Computed values

[DFT (r2SCAN)] Hf2In3Mg6Zr (C2/m, no. 12), 4 GPa: density of states within about 0.4 eV of the Fermi energy = 0.398 states/eV per atom
[r2SCAN+SOC] cubic BaFeO3: density of states within about 0.4 eV of the Fermi energy = 0.181 states/eV per atom, maximum spin magnetic moment on a single atom = 3.450 Bohr magnetons, maximum absolute site-resolved orbital moment m_orb = 0.015 Bohr magnetons
[DFT (r2SCAN)] Ba3CdSrZn (Amm2, no. 38): density of states within about 0.4 eV of the Fermi energy = 0.925 states/eV per atom, highest zone-center phonon frequency of the computed cell = 104.1 1/cm, E_mix (ref. Ba4ZnCd and Sr4ZnCd, both Cmmm) = 2.167 meV atom⁻¹
[DFT (r2SCAN)] Cu2SnSeTe2 (Cmc21): density of states within about 0.4 eV of the Fermi energy = 0.251 states/eV per atom
[rVV10+SOC] AlPd2Pt (I4/mcm, no. 140): density of states within about 0.4 eV of the Fermi energy = 0.595 states/eV per atom
[hybrid DFT (HSE06)] Au2BiGe2Sb (Pm, no. 6): density of states within about 0.4 eV of the Fermi energy = 0.396 states/eV per atom, E_mix (ref. AuGeBi and AuGeSb, both P3m1) = 5.242 meV atom⁻¹
[BEEF-vdW] Ni3Sb (Pm-3m): density of states within about 0.4 eV of the Fermi energy = 0.827 states/eV per atom
[PBEsol+SOC] Ca2NiRuZn (Cm, no. 8): density of states within about 0.4 eV of the Fermi energy = 0.699 states/eV per atom, maximum spin magnetic moment on a single atom = 0.364 Bohr magnetons, maximum absolute site-resolved orbital moment m_orb = 0.035 Bohr magnetons
[DFT (r2SCAN)] GeSi3TiW (P4/mmm, no. 123): density of states within about 0.4 eV of the Fermi energy = 0.316 states/eV per atom
[DFT (PBEsol)] AlCo4In5Ni2 (I4/mmm, no. 139): density of states within about 0.4 eV of the Fermi energy = 0.677 states/eV per atom
[DFT (r2SCAN)] Ga4GeNi4Si (C2/m, no. 12): density of states within about 0.4 eV of the Fermi energy = 0.276 states/eV per atom, highest zone-center phonon frequency of the computed cell = 360.5 1/cm, E_mix (ref. Ni2Ga2Ge and Ni2Ga2Si, both P-3m1) = 0.980 meV atom⁻¹
[optB88-vdW] Ca4Zn3CdSi4 (Imm2): density of states within about 0.4 eV of the Fermi energy = 0.275 states/eV per atom
[LAK] GeLaPt (Fdd2, no. 43): density of states within about 0.4 eV of the Fermi energy = 0.564 states/eV per atom
[HISS] IrMgRuSn (Imm2, no. 44): density of states within about 0.4 eV of the Fermi energy = 0.224 states/eV per atom
[HSEsol] Cu2V (Cmcm, no. 63), in the VAu2 lattice: density of states within about 0.4 eV of the Fermi energy = 0.282 states/eV per atom, maximum spin magnetic moment on a single atom = 2.738 Bohr magnetons
[revTPSS] AgMg2RbSb2 (P4mm, no. 99): density of states within about 0.4 eV of the Fermi energy = 0.190 states/eV per atom